First-principles data

When ordered Hf₀.₂₅Zr₀.₇₅O₂ (C222) is calculated with r2SCAN meta-GGA, the m_e* is 0.66 mₑ.